InAu₂AsSe₄ (space group No. 1) by r²SCAN+SOC => SOC-induced valence-band spin splitting 110 meV, conduction band spin-splitting energy 67 meV
SnZrSi₂O₇ (space group No. 5) by DFT (r2SCAN) => G 59.6 GPa, Young's modulus E 154 GPa, ν 0.29, density 4.47 g/cm3, bulk modulus 116 GPa, universal elastic anisotropy (AU) 1.5
Bi₂AuPd₃Sb₆ (space group No. 148) by DFT (r2SCAN) => calculated E_gap with SO coupling 0.00 eV
Ni₉TiAs₂ (space group No. 123) by DFT (r2SCAN) => EFG Vzz (Ti) 0.80 ×10²¹ V/m², EFG asymmetry (Ti) 0.00, unsigned quadrupole coupling constant (QCC) of Ti 4.79 MHz, highest ν_NQR(Ti) 1.03 MHz, EFG Vzz (As) 1.83 ×10²¹ V/m², EFG asymmetry (As) 0.00
VMgBaF₆ (space group No. 163) by r²SCAN+U => mean Bader charge on barium atoms 1.76 e, mean Bader charge on magnesium atoms 1.79 e, mean Bader charge on vanadium atoms 1.61 e, mean Bader charge on fluorine atoms -0.86 e
Rh₅TiMg₂B₂ (space group No. 127) by DFT (r2SCAN) => Ti 3d partial density of states at the Fermi level per eV per Ti atom 0.42, Rh 4d partial density of states at the Fermi level per eV per Rh atom 0.22, B 2p partial density of states at the Fermi level per eV per B atom 0.13
CuAg₃Se₂ (space group No. 214) by DFT (r2SCAN) => mean atomic volume 20.5 Å3/atom
NaPtBr5 (space group C2/c) by r²SCAN+rVV10 => energy above the convex hull 64 meV/atom, atomization energy per atom 2.79 eV/atom, density 5.29 g/cm3, SOC-corrected formation energy -0.698 eV/atom